Simulation summary

At the HSE06 (relaxed in HSE06) level, Cl on O's site in amorphous InGaZnO4 of low density (5.24 g/cm³) (at an O site originally bonded to Ga at 1.86 Å, Ga at 1.90 Å, Zn at 2.03 Å, Zn at 2.27 Å) (remark: a learned potential made the glass; not checked against measurements; one site in one model; one of its charges may have a lower form; the ion has left its site, so it's more like an interstitial near a neutral vacancy; it settled at another place or with other bonds; includes a lasting rearrangement of the glass; a lower form of another sort isn't counted) shows an E_CBM - E(+1/-1) of -0.40 eV. At the DD-RSH-CAM level, an interstitial H atom in 2H-MoS2 (P63/mmc) (remark: a charge may not be stable; not checked against measurements) shows an E_CBM - E(+1/0) of 0.45 eV and an E_CBM - E(0/-1) of 0.22 eV. At the HISS level, interstitial H in amorphous In-W-Zn oxide (In:W:Zn = 3:1:2) (155-atom sample no. 6) (remark: a learned potential made the glass; not checked against measurements) shows a position of the (+1/-1) defect level below the bottom of the conduction band (energetically most favourable site for each charge, hydride centres only at -1) of 0.12 eV and a CTL (+1/-1) depth from the CBM, most stable site at each charge of 0.58 eV. At the HSE06 (relaxed in HSE06) level, substitutional N on the O site in amorphous Ga-Zn-O (Ga:Zn = 5:1) (mean of the values at the individual sites) (remark: a learned potential made the glass; not checked against measurements, and a related check on crystals missed) shows an E_CBM - E(+1/0) of 1.59 eV, an E_CBM - E(0/-1) of 1.57 eV, an E(+1/-1) - E_VBM of 1.88 eV, an E(+1/0) - E_VBM of 1.87 eV and an E(0/-1) - E_VBM of 1.89 eV. According to r2SCAN, self-trapped holes (a peroxide at charge +2) in amorphous Ga-Zn oxide (Ga:Zn = 1:1) (located within a few Å of an O atom contributing to the VBM, whose bonds were originally 1.85 Å to Ga and 1.92 and 2.04 Å to Zn) (remark: a learned potential made the glass; not checked against measurements, and a related check on crystals missed; a single hole may be bound too weakly; one site in one model; a lower form of another sort isn't counted) has an E_CBM - E(+2/+1) of 1.70 eV and an E(+2/+1) - E_VBM of 0.19 eV. At the HSE06 level, Cl on O's site in amorphous In-Ga-Zn oxide (In:Ga:Zn = 3:2:1) (at an O site originally bonded to Ga at 1.88 Å, Ga at 1.89 Å, In at 2.25 Å, In at 2.29 Å) (remark: a learned potential made the glass; not checked against measurements; one site in one model; one of its charges may have a lower form; includes a lasting rearrangement of the glass) shows an E_CBM - E(+1/-1) of -0.61 eV. At the r2SCAN level, substitutional F on the O site in amorphous Ga-Zn-O (Ga:Zn = 2:1) (in place of an O atom that had two Ga neighbors at 1.82 and 1.95 Å and one Zn neighbor at 1.98 Å) (remark: a learned potential made the glass; not checked against measurements; one site in one model; includes a lasting rearrangement of the glass) shows an E_CBM - E(+1/-1) of -0.39 eV. At the HISS level, interstitial O in amorphous In-Ga-Zn-O with an In:Ga:Zn atomic ratio of 2:1:1 (where, in charge state 0, a peroxide bond joins an O with 2.25 and 2.34 Å bonds to In and an O with 2.23, 2.29 and 2.30 Å bonds to In) (remark: a learned potential made the glass; not checked against measurements, and a related check on crystals missed; a single hole may be bound too weakly; one site in one model; includes a lasting rearrangement of the glass) shows an E_CBM - E(0/-1) of 0.62 eV, an E_CBM - E(-1/-2) of 1.78 eV and an E(-1/-2) - E_VBM of 1.26 eV. At the HISS level, one F atom replacing one O atom in amorphous In-Ga-Zn oxide (In:Ga:Zn atomic ratio 1:3:2) (where the host O had one 1.89 Å bond to Ga and three bonds to Zn of 1.99, 1.99 and 2.00 Å) (remark: a learned potential made the glass; not checked against measurements; one site in one model; one of its charges may have a lower form; the ion has left its site, so it's more like an interstitial near a neutral vacancy; includes a lasting rearrangement of the glass) shows an E_CBM - E(+1/-1) of -0.45 eV. According to r2SCAN, interstitial H in amorphous In-Sn-Zn oxide (In:Sn:Zn = 3:1:2) (145-atom sample no. 5) (remark: a learned potential made the glass; not checked against measurements; the RPA puts such levels lower in energy; the trap may ionise in a larger cell) has a CTL (+1/-1) depth from the CBM, most stable site at each charge of -0.99 eV. According to r2SCAN, N on O's site in amorphous In-Ga-Zn oxide (In:Ga:Zn = 2:3:1) (at an O site originally bonded to Ga at 1.81 Å, Ga at 1.87 Å, In at 2.25 Å) (remark: a learned potential made the glass; not checked against measurements, and a related check on crystals missed; a single hole may be bound too weakly; one site in one model) has an E_CBM - E(+1/0) of 0.43 eV and an E(+1/0) - E_VBM of 1.06 eV. At the HISS level, one Cl atom replacing one O atom in amorphous In-Ga-Zn oxide (In:Ga:Zn atomic ratio 5:1:3) (O site, defect-free cell: d(O–Zn) = 1.99, 2.12 Å, d(O–In) = 2.08, 2.19 Å) (remark: a learned potential made the glass; not checked against measurements; one site in one model; one of its charges may have a lower form; may include the glass's own relaxation; includes a lasting rearrangement of the glass) shows an E_CBM - E(+1/-1) of -1.07 eV. At the DD-RSH-CAM level, Zr on the Li site in ferroelectric LiTaO3 (remark: less sure for a partly filled d or f shell) shows an E_CBM - E(+3/+1) of 0.78 eV. According to HSE06, hydrogen interstitial (H_i) in amorphous In-Ta oxide with In:Ta = 5:1 (mean of the values at the individual sites) (remark: a learned potential made the glass; not checked against measurements; the RPA puts such levels lower in energy; single trapped electrons weren't searched, and may be lower in hybrids; some of its traps are shallow in r2SCAN, and may ionise in a larger cell) has an E_CBM - E(+1/-1) of -0.53 eV and an EC − ε(+1/-1) after any downhill hop in each charge state of -0.57 eV. At the DD-PBE0 level, substitutional N on the O site in amorphous In-Zn-O (In:Zn = 5:1) (on a threefold-coordinated O site with In neighbors at 2.05, 2.09 and 2.09 Å in the pristine host) (remark: a learned potential made the glass; not checked against measurements, and a related check on crystals missed; a single hole may be bound too weakly; one site in one model; may include the glass's own relaxation; includes a lasting rearrangement of the glass) shows an E_CBM - E(+1/0) of 0.23 eV, an E_CBM - E(0/-1) of 0.98 eV, an E(+1/0) - E_VBM of 2.15 eV and an E(0/-1) - E_VBM of 1.40 eV. At the r2SCAN level, interstitial O in amorphous Ga2O3 (at a site where it rests at charge 0 as a peroxide ion, with O bonded to Ga at 1.95 Å, Ga at 1.97 Å, and O bonded to Ga at 1.91 Å, Ga at 2.03 Å) (remark: a learned potential made the glass; not checked against measurements, and a related check on crystals missed; a single hole may be bound too weakly; one site in one model; includes a lasting rearrangement of the glass) shows an E_CBM - E(-1/-2) of 1.60 eV and an E(-1/-2) - E_VBM of 0.81 eV. At the HISS level, substitutional F on the O site in amorphous Ga-Zn-O (Ga:Zn = 1:2) (at the oxygen site with four zinc nearest neighbours at 1.95, 1.97, 2.00 and 2.02 Å prior to defect formation) (remark: a learned potential made the glass; not checked against measurements; one site in one model; one of its charges may have a lower form; includes a lasting rearrangement of the glass) shows an E_CBM - E(+1/-1) of -0.83 eV. At the HISS level, interstitial H in amorphous In-Ga-Mg oxide (In:Ga:Mg = 1:1:1) (154-atom sample no. 3) (remark: a learned potential made the glass; not checked against measurements) shows a position of the (+1/-1) defect level below the bottom of the conduction band (energetically most favourable site for each charge, hydride centres only at -1) of -0.24 eV and a CTL (+1/-1) depth from the CBM, most stable site at each charge of -0.05 eV. According to HSE06, interstitial O2 in an amorphous In–Ga–Zn oxide with atomic ratio In:Ga:Zn = 2:1:3 (at a site beside a void where it rests at charge 0 as a triplet O2 molecule, with O bonded to Zn at 2.36 Å, Zn at 2.43 Å, and O bonded to Zn at 2.20 Å) (remark: a learned potential made the glass; not checked against measurements, and a related check on crystals missed; one site in one model; includes a lasting rearrangement of the glass) has an E_CBM - E(-1/-2) of 1.09 eV. According to r2SCAN+rVV10, B-site zinc with a neighboring hydrogen adatom in a substrate-free single layer of h-BN (remark: the conduction band edge is a weakly bound state; such values missed their lab check) has an E_CBM - E(+1/0) of 5.71 eV, an E_CBM - E(0/-1) of 1.60 eV and an E_CBM - E(-1/-2) of -0.28 eV. At the r2SCAN level, N on O's site in amorphous In-Ga-Zn oxide (In:Ga:Zn = 2:2:1) (at an O site originally bonded to Ga at 1.85 Å, Ga at 1.86 Å, In at 2.25 Å) (remark: a learned potential made the glass; not checked against measurements, and a related check on crystals missed; a single hole may be bound too weakly; one site in one model) shows an E_CBM - E(+1/0) of 0.40 eV and an E(+1/0) - E_VBM of 0.89 eV. At the HSE06 level, Cr on the Sc site in ScAl7N8 (Cm) (chemically ordered alloy) (remark: less sure for a partly filled d or f shell; a charge may not be stable; the host's gap may be too narrow; this method missed its lab check) shows an E_CBM - E(-1/-2) of 0.17 eV. According to r2SCAN, hydrogen interstitial (H_i) in amorphous In-Si oxide with In:Si = 5:1 (model 4 (155 atoms/cell)) (remark: a learned potential made the glass; not checked against measurements; the RPA puts such levels lower in energy; the trap may ionise in a larger cell) has a CTL (+1/-1) depth from the CBM, most stable site at each charge of -0.81 eV. According to HISS, interstitial H in amorphous In-Y oxide (In:Y = 5:1) (mean over sites) (remark: a learned potential made the glass; not checked against measurements) has a position of the (+1/-1) defect level below the bottom of the conduction band (hydride centres only in the -1 state) of -0.61 eV.